compound & space group & method & remark & result \\
\hline
MgAs2P2 & P21/c & PET-OMat-S (machine-learned potential) & - & G$_{VRH}$ 25.07 GPa; Young's modulus E in the Hill approximation 64.06 GPa; maximum zone-centre phonon frequency ω$_{max}$ of the modelled cell 414.8 cm⁻¹; excess enthalpy over a mechanical mixture of P21/c MgP$_4$ and P21/c MgAs$_4$ 37.79 meV atom⁻¹; Poisson's ratio (Voigt–Reuss–Hill average) 0.278; longitudinal acoustic velocity (polycrystalline average) 4.782 km s⁻¹ \\
Ir$_5$V$_2$Nb & No. 38 & PET-OMat-S (machine-learned potential) & - & G$_{VRH}$ 130.7 GPa; Young's modulus E in the Hill approximation 337.6 GPa; maximum zone-centre phonon frequency ω$_{max}$ of the modelled cell 273.5 cm⁻¹; excess enthalpy over a mechanical mixture of Amm2 V$_3$Ir$_5$ and Amm2 Nb$_3$Ir$_5$ 4.008 meV atom⁻¹; Poisson's ratio (Voigt–Reuss–Hill average) 0.292; longitudinal acoustic velocity (polycrystalline average) 5.202 km s⁻¹ \\
cobalt tellurite (CoTeO$_3$) & No. 62 & MACE-MPA-0 (machine-learned potential) & not the ground state & G$_{VRH}$ 39.98 GPa; Young's modulus E in the Hill approximation 104.9 GPa; Poisson's ratio (Voigt–Reuss–Hill average) 0.312; longitudinal acoustic velocity (polycrystalline average) 4.880 km s⁻¹; polycrystalline transverse sound velocity 2.553 km s⁻¹; Debye temperature derived from elastic moduli 364.5 K \\
SnTl$_2$HgI$_4$ & No. 12 & DFT-PBEsol & - & G$_{VRH}$ 7.29 GPa; Young's modulus E in the Hill approximation 19.17 GPa; Poisson's ratio (Voigt–Reuss–Hill average) 0.314 \\
ordered Cd$_{0.25}$Zn$_{0.75}$Se$_{0.5}$Te$_{0.5}$ & No. 160 & Stillinger-Weber (force field) & - & G$_{VRH}$ 26.15 GPa; Young's modulus E in the Hill approximation 68.58 GPa; C$_{11}$ 104.0 GPa; C$_{12}$ 45.87 GPa; C$_{13}$ 38.37 GPa; C$_{33}$ 93.75 GPa \\
Si4TeS7 & P1 & rev-vdW-DF2 & - & G$_{VRH}$ 6.86 GPa; Young's modulus E in the Hill approximation 17.88 GPa; Poisson's ratio (Voigt–Reuss–Hill average) 0.304 \\
chalcopyrite AgAlS2 & I-42d & MACE-MPA-0 (machine-learned potential) & - & G$_{VRH}$ 18.18 GPa; Young's modulus E in the Hill approximation 49.47 GPa; C$_{11}$ 77.24 GPa; C$_{12}$ 55.15 GPa; C$_{13}$ 51.28 GPa; C$_{33}$ 65.80 GPa \\
Bi$_4$Au$_2$Ba & No. 136 & MACE-MPA-0 (machine-learned potential) & - & G$_{VRH}$ 12.53 GPa; Young's modulus E in the Hill approximation 34.65 GPa; C$_{11}$ 66.64 GPa; C$_{12}$ 42.54 GPa; C$_{13}$ 39.97 GPa; C$_{33}$ 63.11 GPa \\
Sn$_3$In$_5$Au$_2$Cu$_2$ & No. 42 & MACE-MPA-0 (machine-learned potential) & - & G$_{VRH}$ 16.52 GPa; Young's modulus E in the Hill approximation 45.32 GPa; maximum zone-centre phonon frequency ω$_{max}$ of the modelled cell 139.8 cm⁻¹; excess enthalpy over a mechanical mixture of I$\bar{4}$2m Au$_4$In$_5$Sn$_3$ and I$\bar{4}$2m Cu$_4$In$_5$Sn$_3$ 5.090 meV atom⁻¹; Poisson's ratio (Voigt–Reuss–Hill average) 0.372; longitudinal acoustic velocity (polycrystalline average) 3.103 km s⁻¹ \\
CdZn$_3$RhY & No. 160 & DFT-PBEsol & - & G$_{VRH}$ 56.99 GPa; Young's modulus E in the Hill approximation 144.7 GPa; maximum zone-centre phonon frequency ω$_{max}$ of the modelled cell 297.4 cm⁻¹; excess enthalpy over a mechanical mixture of F$\bar{4}$3m YRhZn$_4$ and F$\bar{4}$3m YRhCd$_4$ 30.76 meV atom⁻¹; Poisson's ratio (Voigt–Reuss–Hill average) 0.270; longitudinal acoustic velocity (polycrystalline average) 4.623 km s⁻¹ \\
AuLaSrGe & No. 216 & PET-OMat-S (machine-learned potential) & - & G$_{VRH}$ 23.90 GPa; Young's modulus E in the Hill approximation 61.69 GPa; C$_{11}$ 90.19 GPa; C$_{12}$ 28.64 GPa; C$_{44}$ 20.16 GPa; Poisson's ratio (Voigt–Reuss–Hill average) 0.291 \\
Au4Cu & I4/mmm & EAM (force field) & - & G$_{VRH}$ 31.96 GPa; Young's modulus E in the Hill approximation 89.69 GPa; Poisson's ratio (Voigt–Reuss–Hill average) 0.403; longitudinal acoustic velocity (polycrystalline average) 3.333 km s⁻¹; polycrystalline transverse sound velocity 1.343 km s⁻¹; Debye temperature derived from elastic moduli 179.9 K \\